1. tetragonal CoHfGe2 [P4/nmm, no. 129]: SevenNet-0 (machine-learned potential) shear modulus (Hill average) 43.83 GPa, Young's modulus (Hill average) 117.0 GPa, elastic constant C11 160.2 GPa, elastic constant C12 112.1 GPa, elastic constant C13 83.36 GPa, elastic constant C33 179.1 GPa
2. tetragonal GeTa4C4Sn [I-4, no. 82]: PET-OMat-S (machine-learned potential) volume 16.4 Å³ per atom
3. trigonal Co2ZrSb2 [P-3m1, no. 164]: PBEsol density of states within about 0.2 eV of the Fermi level 0.783 states/eV per atom
4. stannite-type ZnCu2SiTe4, uniaxial strain ε = +1.5% along [110]: r2SCAN theoretical smallest direct gap 0.499 eV; vs measured: unstrained ZnCu2SiTe4 (stannite, I-42m): band gap 1.47 eV (300 K, direct)
5. hexagonal CdHf4C3 [P63/mmc, no. 194]: PET-OMAD-S (machine-learned potential) lowest optical phonon at the zone centre (negative if imaginary) 22.89 cm⁻¹
6. orthorhombic CuLaBaS2Se [Cmcm, no. 63], (100) in-plane biaxial strain of +1.5%: r2SCAN volume 27.3 Å³ per atom
7. tetragonal MnW2Ti [P4/nmm, no. 129]: SevenNet-l3i5 (machine-learned potential) lowest optical phonon at the zone centre (negative if imaginary) 63.88 cm⁻¹
8. orthorhombic Ti6ZrHfGe4 [Amm2, no. 38]: r2SCAN theoretical band gap 0.00 eV
9. tetragonal tantalum phosphide [I41md, no. 109], uniaxial strain ε = -2% along [001]: Hartree-Fock+SOC volume 16.2 Å³ per atom
10. trigonal CdGeTeO6 [P-31c, no. 163]: B1WC theoretical band gap 3.55 eV
11. monoclinic GaCsSe2 [C2/c, no. 15]: SevenNet-l3i5+D3(BJ) (machine-learned potential) lowest optical phonon at the zone centre (negative if imaginary) 26.42 cm⁻¹
12. tetragonal NiCaSb2 [P4/nmm, no. 129]: PBEsol+SOC density of states within about 0.2 eV of the Fermi level 0.504 states/eV per atom